Computed values

[transition-state theory on rev-vdW-DF2//r²SCAN+rVV10] clean Mo(110), Mo(CO)6 adsorbed on a full inhibitor layer of bis(dimethylamino)dimethylsilane (bound by SiMe2(NMe2)2 → SiC6H17N2* + ½ H2; 2.0 per nm²), less one molecule per cell,, surface cell area 1.54 nm², p = 10 Pa (remark: not checked against measurements; with estimated vibrations): log10 of the equilibrium site occupancy (fraction of sites) by the intact molecule at 250 °C, neglecting reactions = -10.5
[HSE06-D3(BJ)//r²SCAN+rVV10 with a CCSD(T) cluster correction] amorphous SiO₂ with a surface OH concentration of 4.1 × 10¹⁴ cm⁻², etch step (*O)2SiF2 + COF2(g) → (*O)SiF3 + *OCOF (COF2 breaking the Si-O back bond; once the site has reacted with 1 HF), at the silicon atom that originally has 1.57 and 1.58 Å Si-F bonds and 1.59 and 1.61 Å Si-O bonds, losing the 1.61 Å bond, 1.45 nm² per cell (remark: r2SCAN+rVV10 missed its lab check on barriers; one patch of a glass that a learned potential made; one site of one small amorphous model; the surface is metastable, as it has a lower form): E(TS) − E(adsorbed reactants) = 2.16 eV, transition-state energy minus the sum of the isolated reactant energies = 1.63 eV, backward activation energy Ea,b = 2.19 eV
[r²SCAN+rVV10//rev-vdW-DF2] bond-breaking step that turns adsorbed CH₃CHCHC into adsorbed CH₂CHCHC plus hydrogen adatom on Al/Sc-terminated Al₃Sc(111) (remark: not checked against measurements): energy of reaction with all species adsorbed separately = -0.22 eV
[rev-vdW-DF2] skutterudite IrP3 (Im-3) (remark: not checked against measurements): formation energy from the elements (from solid Ir and black phosphorus) = -0.7 eV per atom
[r²SCAN+rVV10 on rev-vdW-DF2 geometries] one Ta atom on free-standing monolayer 1H-TaS2 with one Ta vacancy (remark: this method missed its lab check; noisy, as this method makes the sheet falsely magnetic): E_sheet + E_free atom − E_sheet+atom at the most stable site = 14.23 eV, most favourable site energy, adatom on the perfect sheet taken as zero = -7.28 eV
[rev-vdW-DF2] InMe3 adsorbed on TiN(111), with a full layer of NH in the places of the next N, intact molecule, surface coverage 1.08 nm^-2 (remark: not checked against measurements; an idealized termination): binding energy to the surface (negative if bound) = -0.56 eV
[rev-vdW-DF2] the reaction Ru(s) + Al(CH3)3(g) → RuAl(s) + 3/4 C(s) + 9/4 CH4(g) (remark: this method missed its lab check, putting depositions too far uphill): E_elec(products) − E_elec(reactants) = -2.53 eV, Gibbs free energy of reaction at 200 °C and 1 bar partial pressure of each gas = -2.86 eV, Gibbs free energy of reaction at 300 °C and 1 bar partial pressure of each gas = -2.93 eV, Gibbs free energy of reaction at 400 °C and 1 bar partial pressure of each gas = -2.99 eV
[DFT (r2SCAN)] wurtzite AlN with Ga on 33.3% of the cation sites, stress-free, one quasi-random Al32Ga16N48 cell: c-axis longitudinal acoustic velocity with piezoelectric stiffening = 9.84 km/s
[DFT (r2SCAN)] amorphous multicomponent oxide with In, Ga and Zn cations in a mole ratio of 4:2:3, In atom (with a share of the trapped electrons; neighbours O at 2.13, 2.14, 2.14 and 2.32 Å; nearest metal Ga at 2.61 Å; 4.18 Å from the defect) at interstitial H (charge -1; as a hydroxyl; nearest metals Zn at 2.3 Å, Ga at 2.3 Å, Zn at 2.6 Å, Zn at 2.7 Å and In at 2.7 Å) (remark: not checked against measurements; a learned potential made the glass; metals trap two of the electrons, and in HSE06 such forms are almost never as stable as charge +1; without the cell's charged background, about 0.2 eV higher per unit of positive charge; with the core hole its sign may differ): initial-state In 1s core-level shift (CLS) from the mean In binding energy in the defect-free film = -0.08 eV, initial-state In 1s core-level binding energy shift relative to the same atom in the defect-free structure = 0.17 eV
[r²SCAN+rVV10] SiH3(NMe2) adsorbed on fluorinated rutile TiO2(110), with 5.2 terminal F and 5.2 bridging F per nm², coverage 0.87 per nm², reacted: its Si on 2 F, rearranged, and in the adsorbate 1 Si-H bond opened and 1 N-H bond formed (remark: not checked against measurements; electrons probably enter the slab's conduction band, so it's sensitive to the cell and method; depends on the slab's thickness; the surface is metastable, as it has a lower form; other products may be lower): energy of reactive adsorption from the gas phase, negative for exothermic adsorption = -3.39 eV
[r²SCAN+rVV10] layered hexagonal phase of Ga₀.₇₅Sc₀.₂₅N with an indium cation fraction of 4.17%, constrained to stay flat, 0 GPa, Ga₃₄Sc₁₂In₂N₄₈ quasirandom supercell, single configuration (remark: not checked against measurements): energy relative to the wurtzite phase = 266.1 meV per formula unit
[r²SCAN-D4//ωB97X-D3(BJ)] the gas-phase dissociative ionization e⁻ + InCl2(OtBu) → InCl2 + OtBu⁺ (rearranged) + 2 e⁻ (remark: not checked against measurements): thermochemical threshold at 0 K = 8.76 eV
[HSE06 on r²SCAN geometries] low-density a-InGaZnO₄ (ρ = 5.24 g/cm³), O atom (bonded to 3 Ga at 1.85 to 1.86 Å), undefected host, quenched structure no. 3 (remark: such values missed their lab check; a learned potential made the glass): ¹⁷O NMR quadrupolar coupling parameter C_Q = 5.58 MHz
[r²SCAN+rVV10//rev-vdW-DF2] loss of one H atom from adsorbed NH₂ to the surface, forming NH* and H*, on Si-terminated WSi₂(112) in the tetragonal phase (remark: not checked against measurements): energy of reaction with all species adsorbed separately = -0.07 eV
[unimolecular rate theory on ωB97M(2)//PBE0-D3(BJ)] gaseous AlH2(EtCp), 10 Pa in 100 Pa of N2 (remark: the same calculation in ωB97M-V missed its lab check on main-group rates): lg(k_upper / s⁻¹) at 100 °C, one-step unimolecular decomposition, sum over channels = -15.8, lg(k_upper / s⁻¹) at 200 °C, one-step unimolecular decomposition, sum over channels = -9.6, lg(k_upper / s⁻¹) at 300 °C, one-step unimolecular decomposition, sum over channels = -5.6, lg(k_upper / s⁻¹) at 400 °C, one-step unimolecular decomposition, sum over channels = -2.8, minimum possible temperature for the overall single-step unimolecular decomposition rate to reach 0.01 s⁻¹ = 435 °C
[DFT (r2SCAN)] monoclinic HfO₂, P diffusing interstitially, path: the lowest for long-range travel within one plane, charge -1 (remark: not checked against measurements): lowest principal value of the elastic dipole difference, saddle point minus orientation-averaged ground state (positive = expansive) = 3.4 eV, middle eigenvalue of ΔP = P_saddle − ⟨P_ground state⟩, with ⟨ ⟩ the average over orientations (positive for lattice expansion) = 18.4 eV, largest principal value of the saddle-point elastic dipole tensor relative to the orientationally averaged ground-state dipole tensor (positive for lattice expansion) = 22.3 eV
[rev-vdW-DF2//r²SCAN+rVV10] amorphous Al2O3 with 7.2 OH per nm², reaction [C6H6N]* + MoOCl4 → Cl* + [C6H6N]MoOCl3 at a full inhibitor layer of aniline (bound by aniline + OH* → C6H6N* + H2O; 4.5 per nm²), 1.11 nm² cell (remark: not checked against measurements; a higher saddle may lie on the way; from a constrained structure, not a true saddle; one patch of a glass that a learned potential made; the constraint may raise the top; the slab has a lower form): transition-state level, with the zero of energy at the separated reactants = 3.07 eV
[hybrid DFT (HSE06)] diamond cubic Si (Fd3̄m, No. 227), point defect Cr_Si, charge -1, spin 3/2, about C3v symmetry, nucleus: Si with 3 Si at 2.32 Å and 1 Cr at 2.43 Å, 2.43 Å from the atom with the most spin: net spin within the atom's Voronoi cell = -0.005 electrons, atomic s spin population ρs (PAW sphere) = -0.012 electrons, integrated p spin density inside the atomic PAW sphere = -0.022 electrons, Nd↑ − Nd↓ in the atom's PAW sphere = 0.005 electrons
[ωB97M-V/C-PCM//B3LYP-D4] HF-aided reaction of SiF₃-NHSiH₃ (SiN cluster model) with liquid water to break the Si-N bond, 3 additional explicit water molecules, 1 M etchant, associative mechanism (remark: this method missed its lab check; no saddle was found, so a constrained structure stands in for it): ΔG‡ for Si-N bond cleavage via TS3 measured from the separated reactants at 25 °C = 8.4 kJ/mol
[DFT (LDA)] Hf₀.₅Zr₀.₅O₂ (polar orthorhombic Pca2₁) doped with Sc on 6.25% of the cation sublattice and charge-balanced by vacancies on 1.56% of O sites, -2% biaxially strained (111) film, disorder represented by a single Hf₁₅Zr₁₅Sc₂O₆₃ SQS, concerted polarization flip via Pbcm as the oxygens pass between cations from one side of their plane to the other (remark: the same calculation in r2SCAN+rVV10 missed its lab check; real films switch at far lower fields): forward intrinsic coercive field (maximum-slope estimate from the switching path) = 18.4 MV/cm, Ec,int from the path's maximum slope, backward direction = 18.6 MV/cm
[scalar-relativistic CCSD(T)] neutral B atom interacting with a neutral Co atom in vacuum, lowest state found, referenced to the free atoms (remark: not checked against measurements): interaction energy at a separation of 0.35 Å = 769.7 eV, interaction energy at a separation of 0.4 Å = 549.2 eV, interaction energy at a separation of 0.45 Å = 401.6 eV, interaction energy at a separation of 0.5 Å = 295.6 eV, interaction energy at a separation of 0.6 Å = 159.7 eV, interaction energy at a separation of 0.7 Å = 86.52 eV
[DFT (r2SCAN)] amorphous multicomponent oxide with In, Ga and Zn cations in a mole ratio of 1:1:2, O atom (bonded to 1 In and 3 Zn; 3.22 Å from the defect) at an O vacancy holding one H (charge +1; as H on metal; the missing O was bonded to 1 Ga and 2 Zn; nearest metals Zn at 1.7 Å, Zn at 1.8 Å, Ga at 2.6 Å, Zn at 3.1 Å and Ga at 3.2 Å) (remark: such values missed their lab check; a learned potential made the glass): ¹⁷O NMR quadrupolar coupling parameter C_Q = -3.08 MHz, asymmetry parameter η of the electric field gradient tensor = 0.61
[r²SCAN + T-matrix and Boltzmann transport] monoclinic Ga₂O₃, point defect Fᵢ, q = -1, defect density 1×10²⁰ cm⁻³, RTA at 300 K, without phonon-carrier scattering (remark: this method missed its lab check on dopants that give free carriers; the defect's scattering is probably a little low): phonon frequency at 50% cumulative lattice thermal conductivity = 2.1 THz, phonon mean free path (MFP) at which cumulative κ reaches 50% of the total = 89 nm
[B2GP-PLYP-D3(BJ)//ωB97X-D3(BJ)] gas-phase negative ion formation via e⁻ + MoF₃Cl → MoF₃ + Cl⁻ (remark: not checked against measurements): thermochemical threshold at 0 K = -0.21 eV